[PBEsol+D3] cubic GeF4 [I-43m, #217], 2 GPa: softest optical mode frequency at q = 0 (negative if unstable) = 163.3 cm-1
[HSE06] orthorhombic Ca3SiO [Imma, #74], ε_biax = -2% in the (001) plane: softest optical mode frequency at q = 0 (negative if unstable) = 26.68 cm-1